{"formula": "Cs4AsI", "sg": "R-3m", "case": "ordered, space group P2/m, 50% unlike pairs", "xc": "HSE", "calculated bandgap [eV]": 0.4}
{"formula": "Ti6W5Al", "sg": "Immm", "case": "uniaxially strained by -1.5% along [100]", "xc": "r²SCAN", "calculated bandgap [eV]": 0.0}
{"formula": "TiPt4Al3", "sg": "P4/mmm", "xc": "HSE", "calculated bandgap [eV]": 0.0}
{"formula": "GaAl3P2Sb2", "sg": "Amm2", "xc": "MN15-L", "calculated bandgap [eV]": 0.9}
{"formula": "AgBiS2 (silver bismuth sulphide)", "sg": "R3m", "experiment": "AgBiS2 (phase not stated): band gap 0.9 eV (reflectivity)", "xc": "MN15", "remark": "doubtful: it relaxed to a cell whose proportions differ from the given one's by over 8%", "calculated bandgap [eV]": 3.6}
{"formula": "CaBi2S4", "sg": "R-3m", "xc": "HSE06+D3(BJ)", "calculated bandgap [eV]": 1.7}
{"formula": "Ga3BiTe2", "sg": "I4/mmm", "xc": "GGA-PBEsol", "calculated bandgap [eV]": 0.0}
{"formula": "In3AsSb2", "sg": "P-3m1", "xc": "HSE", "calculated bandgap [eV]": 0.0}